First-principles data

the gas-phase oxidative addition Rh(Me-amd)(CO) + HF → RhH(Me-amd)F(CO), Me-amd: N,N'-dimethylacetamidinate
functional: ωB97X-D3(BJ)
Hirshfeld charge on the Rh in the product: 0.45 e

the gas-phase oxidative addition Rh(Me-amd)(CO)2 + GeH4 → RhH(Me-amd)(GeH3)(CO)2, Me-amd: N,N'-dimethylacetamidinate
functional: ωB97X-D3(BJ)
Hirshfeld charge on the Rh in the product: 0.28 e

gas-phase oxidative addition of PH<sub>3</sub> to RhCl(CO) to form RhH(PH<sub>2</sub>)Cl(CO)
functional: ωB97X-D3(BJ)
Hirshfeld charge on the Rh in the product: 0.31 e